## β-Si₃N₄(0001) with NH₂ at 6.0 × 10¹⁴ cm⁻² and NH at 6.0 × 10¹⁴ cm⁻², reaction N-AlEt2* + NH3 + NH3 → N-AlEt(NH2)* + C2H6 + NH3 (co-reactant's ligand exchange; following N-H* + AlEt3 → N-AlEt2* + C2H6; the grafted Al is bonded to one N and two NH2 of the surface), simulation box cross-sectional area: 1.50 nm2
r2SCAN+rVV10 results
saddle-point distance R(H···N) of the bond formed in the reaction: 1.04 Å
saddle-point distance R(H···C) of the bond formed in the reaction: 1.45 Å
saddle-point distance R(Al···N) of the bond formed in the reaction: 1.87 Å
interatomic N-H distance at the TS for the shorter of two bonds that break: 1.29 Å
transition-state N-H bond length, longer of the two bonds broken: 1.91 Å
saddle-point distance R(Al···C) of the bond broken in the reaction: 2.17 Å

## ML h-BN, reaction NH3 → NH2* + H* (dissociative adsorption), simulation box cross-sectional area: 1.35 nm2
r2SCAN+rVV10 results
saddle-point distance R(H···N) of the bond formed in the reaction: 1.17 Å
saddle-point distance R(N···B) of the bond formed in the reaction: 1.60 Å
saddle-point distance R(H···N) of the bond broken in the reaction: 1.48 Å
transition-state ν_imag (lower bound): 878 1/cm

## hydroxylated monoclinic ZrO2(001), with 7.5 bridging OH per nm², reaction O-H* + Ta(NMe2)5 → O-Ta(NMe2)4* + HNMe2 (first ligand exchange), 1.07 nm² cell
r2SCAN+rVV10 results
remark: crowded by its periodic images
R(H-N) in the transition-state geometry, new bond: 1.60 Å
R(Ta-O) in the transition-state geometry, new bond: 2.50 Å
transition-state interatomic distance of the O–H bond broken in the reaction: 1.06 Å
transition-state interatomic distance of the Ta–N bond broken in the reaction: 2.19 Å
lower bound on the magnitude of the imaginary frequency at the transition state: 59 1/cm

## hydroxylated β-Ga₂O₃(010) facet with 5.8 terminal OH and 5.8 bridging OH per square nanometre, reaction O-H* + Sn(NMe2)4 → O-Sn(NMe2)3* + HNMe2 (first ligand exchange), simulation box cross-sectional area: 1.37 nm2
r2SCAN+rVV10 results
saddle-point distance R(H···N) of the bond formed in the reaction: 1.31 Å
saddle-point distance R(Sn···O) of the bond formed in the reaction: 2.40 Å
saddle-point distance R(O···H) of the bond broken in the reaction: 1.20 Å
saddle-point distance R(Sn···N) of the bond broken in the reaction: 2.15 Å
transition-state ν_imag (lower bound): 971 1/cm